Simulation summary

Ni4GeSi3 (100) [P21/m, No. 11] (terminated by 2 Si over 4 Ni) was studied in r2SCAN meta-GGA, where its work function equals 4.94 eV.
Within r2SCAN meta-GGA, Rh3Te4 (001) [C2/m, No. 12] (terminated by a half layer of Rh over Te) is found to have a work function of 4.67 eV.
Within r2SCAN meta-GGA, titanium diphosphide (100) [Pnma, No. 62] (terminated by P over P and Ti) is found to have a work function of 4.95 eV.
Ru4Si3 (100) [Pnma, No. 62] (terminated by Ru (out of Ru2Si2) over RuSi (out of Ru3Si), 2 Ru (out of Ru3Si), Si, RuSi2 (out of Ru2Si2) and Si) was studied in r2SCAN meta-GGA, where its work function equals 4.55 eV.
Within r2SCAN meta-GGA, the (001) surface of Zr4Co2In4Sn [P2/m] (ending in Sn over ZrIn) is found to have a work function of 4.58 eV.
Within r2SCAN meta-GGA, Ta3Cr3C (110) [Fd-3m, No. 227] (terminated by Cr over 2 Ta) is found to have a work function of 4.04 eV.
La5Rh4 (100) [Pnma, No. 62] (terminated by Rh over 2 La and 2 La) was studied in r2SCAN meta-GGA, where its work function equals 2.67 eV.
hafnium monosilicide (001) [Cmcm, No. 63] (terminated by HfSi over HfSi) was studied in r2SCAN meta-GGA, where its work function equals 3.66 eV.
Within r2SCAN meta-GGA, LaCF (100) [C2/m, No. 12] (terminated by F over La) is found to have a work function of 2.35 eV.
Within r2SCAN meta-GGA, the (110) surface of Cu5As2 [Ibam] (ending in Cu over As) is found to have a work function of 4.79 eV.
Within r²SCAN+rVV10, the (101) surface of AgCuIn2Se4 [I-42m] (ending in Ag over Se) is found to have a work function of 4.30 eV.
La6Ir3Au2 (131) [C2/m, No. 12] (terminated by 3 La over Ir3Au2) was studied in r2SCAN meta-GGA, where its work function equals 3.01 eV.